{"compound": "bare Ru(0001) versus methylated amorphous SiO2 (a model of SiOCH), with 2.8 Si-CH3 and 1.4 OH per nm²", "system": "initial uptake of bis(2,4-dimethylpentadienyl)ruthenium with no inhibitor, precursor at 10 Pa", "method": "transition-state theory on optB88-vdW//r2SCAN+rVV10 (no better than guessing on published processes)", "remark": "r2SCAN+rVV10 missed its lab check on sticking probabilities; first steps on ideal surfaces, not a film's selectivity; one patch of a glass that a learned potential made; the slab may have a lower form; this approach missed its lab check on selectivity; uptake on Ru(0001) may be too high; uptake on SiOCH may be too low", "decadic logarithm of the uptake rate ratio r(Ru(0001))/r(SiOCH) at 150 °C": 7.7, "decadic logarithm of the uptake rate ratio r(Ru(0001))/r(SiOCH) at 250 °C": 7.0, "decadic logarithm of the uptake rate ratio r(Ru(0001))/r(SiOCH) at 350 °C": 6.6}